Calculated properties

formula  symmetry  theory  result
La$_{3}$CF$_{5}$  C2/c  r2SCAN  La 5d orbital occupancy per atom 1.3; La 5d-band center vs. VBM (occupied states) -3.60 eV; La 4f orbital occupancy per atom 0.2; La 4f-band center vs. VBM (occupied states) -2.43 eV; C 2p orbital occupancy per atom 3.0; C 2p-band center vs. VBM (occupied states) -0.50 eV
UPdSb  P6$_{3}$/mmc  r2SCAN  cell volume per atom 24 Å^3/atom
PrCoIn$_{5}$  P4/mmm  r2SCAN  In 5p orbital occupancy per atom 1.9; band center ε_5p − E$_{F}$ of occupied In states -3.15 eV
PdIrSe$_{4}$  P2/m  r2SCAN+rVV10  reflectivity at 450 nm 48 %; reflectivity at 550 nm 55 %; reflectivity at 633 nm 57 %; reflectivity at 650 nm 57 %
Sc(NH$_{3}$)$_{3}$Cl$_{3}$  P$\bar{1}$  r2SCAN+rVV10  d$_{NN}$(N–H) 1.02 angstrom; d$_{NN}$(Sc–N) 2.26 angstrom; d$_{NN}$(H–Cl) 2.35 angstrom
Hf$_{3}$Ni$_{4}$Bi$_{2}$Sb$_{2}$  I$\bar{4}$2m  r2SCAN shifted to the HSE06 gap  theoretical absorption onset relative to the band gap 0.46 eV; direct-transition absorption onset at α = 10 × 10⁴ cm⁻¹ 1.53 eV; direct contribution to the absorption coefficient at 589 nm 43 per μm; limiting efficiency of a 0.5-micrometre-thick solar cell based on the direct absorption spectrum 16.8 %
Ni2PdSe2  I4/mmm  r2SCAN  average Bader charge of Ni 0.40 e; average Bader charge of Pd -0.07 e; average Bader charge of Se -0.37 e
LuFe2O4  P1  r2SCAN+U  depth of the other spin channel's band edge below the valence band maximum 0.22 eV; conduction band edge splitting ΔE$_{c}$ between spin channels 0.17 eV
La$_{6}$CO$_{3}$N$_{2}$  C2/m  r2SCAN  worst-axis ρ$_{0λ}$ 21.4 ×10⁻¹⁶ Ω m²
YZrZn17  R3m  r2SCAN  average Bader charge of Y 1.61 e; average Bader charge of Zr 1.45 e; average Bader charge of Zn -0.18 e
C$_{7}$H$_{7}$BrO  P2$_{1}$  r2SCAN+rVV10  C 2p orbital occupancy per atom 2.8; C 2p-band center vs. VBM (occupied states) -4.69 eV; H 1s orbital occupancy per atom 0.7; H 1s-band center vs. VBM (occupied states) -5.79 eV; O 2p orbital occupancy per atom 4.8; O 2p-band center vs. VBM (occupied states) -4.07 eV
BaHg(SeO$_{3}$)$_{2}$  R$\bar{3}$  r2SCAN  cell volume per atom 17 Å^3/atom